Q: What does PET-OMat-S (machine-learned potential) give for the Ba₂ThAg₂Se₅(010) surface (C2/m) (slab thickness = 8.7 Å)?
A: The surface energy is 0.47 J/m2.

Q: What does r2SCAN+rVV10 give for the (110) surface of Ca3Mg2Al (P4/mmm) (10.8 Å film) (remark: doubtful: it includes the strain energy of another functional's geometry)?
A: The surface energy is 0.76 J/m2.

Task: estimate the vdW-DF3-opt1 result for the (100) surface of TaNi4Ga (C2/m) (8.5 Å film) (remark: doubtful: it includes the strain energy of another functional's geometry).
Answer: surface energy 2.11 J/m2

Task: estimate the r2SCAN+SOC result for the ZnTe(100) surface (P4₂/mnm) (slab thickness = 7.4 Å) (remark: doubtful: it includes the strain energy of another functional's geometry).
Answer: surface energy 0.13 J/m2
As measured, ZnTe (F-43m) has a surface energy of 0.56 J/m² ((110) face, fracture energy, fracture experiments).

Task: estimate the vdW-DF-cx result for the YScAgCu(110) surface (P4mm) (slab thickness = 9.5 Å) (remark: doubtful: it includes the strain energy of another functional's geometry).
Answer: surface energy 1.46 J/m2

Task: estimate the HSEsol result for the (11-20) surface of Sc2C (P-3m1) (11.5 Å film) (remark: doubtful: it includes the strain energy of another functional's geometry).
Answer: surface energy 1.80 J/m2

Task: estimate the EAM (force field) result for the CoFe(110) surface (Pm3̄m) (slab thickness = 7.9 Å).
Answer: surface energy 1.75 J/m2

Q: What does LDA give for the ZrAgAl(112̄0) surface (P6̄m2) (slab thickness = 4.5 Å) (remark: doubtful: it includes the strain energy of another functional's geometry)?
A: The surface energy is 1.85 J/m2.